First-principles data

RuCoAl [Cmcm], +0.8% biaxial strain in the (001) plane; r²SCAN+rVV10; net magnetic moment: 0.91 μB per atom
CdLa2VO6 [R-3, no. 148]; DFT (r2SCAN); net magnetic moment: 0.10 μB per atom
Ba2V2Se2OF2 [I4/mmm, no. 139], +1.5% strain applied along the [100] axis; BEEF-vdW (remark: not the ground state); net magnetic moment: 0.63 μB per atom
PdCo8 [I4/mmm]; r²SCAN+rVV10; net magnetic moment: 1.69 μB per atom
CdHgVO4 [Cm, no. 8]; r²SCAN+D3(BJ); net magnetic moment: 0.14 μB per atom
Eu2O2Se [P-3m1, no. 164]; DFT (r2SCAN); net magnetic moment: 2.40 μB per atom
SrCoS2O8 [C2/m, no. 12]; DFT-PBEsol; net magnetic moment: 0.25 μB per atom
MoN2F4 [P-1], -0.8% uniaxial strain along [100]; HISS; net magnetic moment: 0.29 μB per atom
Cu2CoCrO4 [C2/m, no. 12]; PBEsol+U (remark: doubtful: the run may have ended in a false, metastable or unconverged electronic or spin state); net magnetic moment: 0.25 μB per atom
MnPdO4 [P-1]; rVV10; net magnetic moment: 0.00 μB per atom
Co4Ni2Pt3 [C2/m]; hybrid DFT (HSE06); net magnetic moment: 1.20 μB per atom
WVS3Se [P3m1]; HSEsol; net magnetic moment: 0.17 μB per atom